Computed values

Crystal; Symmetry; System; Functional; Remark; Result
amorphous Ga-Zn mixed oxide with a molar Ga-to-Zn ratio of 2:1; -; O atom (neighbours Ga at 1.80 Å (which has 4 O), Zn at 1.90 Å (4 O), Zn at 1.97 Å (5 O)), sample 7, generated by quenching, no defect introduced, smeared by 1 eV, energy axis anchored to the peak position measured for ZnO; r2SCAN with a full core hole; "not checked against measurements; a learned potential made the glass"; "oxygen K-edge photoabsorption cross section at peak 1 of 3 0.77 Mb; maximum cross-section σ_max of O K-edge absorption peak 2 of 3 0.89 Mb; O K-edge absorption cross section at the 3rd of 3 peaks 0.46 Mb"
amorphous 1:3:6 indium-gallium-zinc oxide; -; O atom (bonded to 1 In, 1 Ga and 2 Zn at 1.99 to 2.11 Å), defect-free, melt-quenched sample 6; r2SCAN with semicore states; "such values missed their lab check; a learned potential made the glass"; ¹⁷O quadrupolar coupling constant C_Q 2.54 MHz
wurtzite AlN; P63mc; Hf on Al's site next to Hf on Al's site, charge 0, spin 1, about Cs symmetry, nucleus: N with 2 Al at 1.80 to 1.85 Å and 2 Hf at 2.06 Å, 2.06 Å from the atom with the most spin; r2SCAN on HSE06 geometries; the ground state is unsure; "quadrupolar coupling constant CQ for nitrogen-14 0.54 MHz; net unpaired spin inside the atomic Voronoi polyhedron 0.122 electrons"
clean Rh(111); -; "C atom (in CH2O; bonded to 2 H and O, and to Rh of the surface) of the adsorbed product of the step OMe* → H2C=O* + H* (earlier: OMe is adsorbed alone), 1.01 nm⁻² coverage"; PBEsol ΔSCF on r2SCAN+rVV10 geometries; the product may have lower forms; C 1s core-level binding energy (CLBE, Fermi-level reference, aligned to one measured peak) 284.54 eV